First-principles data

Q: What does PBEsol at r2SCAN's lattice give for As on Si's site next to interstitial C in diamond cubic Si [Fd-3m] (charge -1, Cs symmetry, local vibrational mode: the 2nd highest of 2, mainly a stretch of As-C)?
A: The harmonic mode frequency ω (64-site supercell, Brillouin zone sampled at one point) is 717 cm^-1.

Task: estimate the r2SCAN+rVV10 result for a gain peak (mostly the O-H stretch of weakly hydrogen-bonded OH bonded to Si) in the infrared difference spectrum (after less before, reacting groups only, field normal to the surface, 20 cm-1 line width) of the step O-H* + Hf(OMe)4 → O-Hf(OMe)3* + MeOH on α-cristobalite SiO$_2$(101) slab bearing 4.9 single silanols (≡Si-OH) per square nanometer of surface (A$_{cell}$ = 1.6 nm²) (remark: such values missed their lab check in r2SCAN+rVV10; the product may have lower forms).
Answer: harmonic normal-mode frequency 3741 cm^-1